{"compound": "CdZn3O4", "space_group": "P3m1", "system": "neutral O vacancy, site 1b at 1/3 2/3 0.91, O-rich", "method": "r2SCAN meta-GGA", "formation energy [eV]": 1.8}